Computed values

strontium dialuminate (SrAl4O7) (C2/c, monoclinic), Br_O center (site 1 of 4), substituted fraction x = 1/28 | r2SCAN meta-GGA | length of lattice vector a: 13.21 Å | cell parameter along the b axis: 9.140 Å | lattice constant c: 5.600 Å | mean dopant-site bond length (CN = 2): 2.579 Å | change in average atomic volume: 3.856 %
InGaAsSb (Pmn21) | r2SCAN meta-GGA | length of lattice vector a: 4.310 Å | cell parameter along the b axis: 8.718 Å | lattice constant c: 6.073 Å